Computed values

At the GGA-PBEsol level, triclinic ordered Si0.375Ge0.625 (No. 1) shows a volume of 19.8 Å³ per atom.
At the GGA-PBEsol level, rhombohedral K2RbAu3Sb2 (No. 160) shows a volume of 30.5 Å³ per atom.
At the PBE+D3(BJ) level, a two-dimensional structure of hexagonal GaS (gallium(II) sulfide) (No. 187) (1 layer) shows a calculated direct band gap of 2.757 eV. In the lab, bulk GaS (P63/mmc) shows a smallest direct gap of 2.8 eV (298 K, approximate one-photon absorption edge).
According to r2SCAN meta-GGA, a two-dimensional structure of BiSb3O4Br4 (remark: doubtful) has an EA of 4.78 eV.